Simulation summary

Task: estimate the DFT-PBEsol result for a neutral selenium vacancy defect in Rb2Mn3Se4 (Ibam, orthorhombic) (36-atom cell) (remark: not the ground state).
Answer: cell spin magnetic moment 58 μ_B and maximum site-projected spin moment 4.287 μ_B

Task: estimate the PET-OMAD-S (machine-learned potential) result for the LaIrSn3(100) surface (I4mm, tetragonal) (9.5 Å film).
Answer: surface energy σ 0.71 J m⁻²

Q: What does MACE-MPA-0 (machine-learned potential) give for ordered HgSe0.25S0.75 (Cm, monoclinic)?
A: The polycrystalline shear modulus in the Voigt-Reuss-Hill approximation is 13.62 GPa, the VRH-averaged elastic modulus E is 37.09 GPa, the mixing energy relative to HgSe and HgS in the P63mc structure is 1.437 meV atom⁻¹, the VRH Poisson's ratio is 0.362, the v_L (polycrystal) is 2.951 km/s and the speed of sound (shear waves, polycrystal) is 1.373 km/s.

Task: estimate the DFT-r2SCAN result for neutral yttrium on the zinc site in YIrZn (Cmcm, orthorhombic) (36-atom cell).
Answer: mean outward relaxation of the nearest neighbours around the defect 0.112 angstrom and largest host-atom relaxation distance 0.126 angstrom

Task: estimate the r2SCAN+SOC result for the FrLuS2(11-20) surface (R-3m, rhombohedral) (6.0 Å film).
Answer: surface energy σ 0.62 J m⁻²

Task: estimate the DFT-r2SCAN result for silicon incorporated on the bismuth sublattice in ScBi2AlO6 (P2_1/c, monoclinic) (1 in 8).
Answer: cell spin magnetic moment 1 μ_B

Task: estimate the DFT-r2SCAN result for the ordered Cd0.8Hg0.2O(100) surface (C2/m, monoclinic) (9.6 Å film).
Answer: surface energy σ 1.62 J m⁻²

Q: What does DFT-r2SCAN give for the (100) surface of TlCu3Se2 (C2/m) (13.8 Å film)?
A: The ionization potential (IP) is 3.97 eV.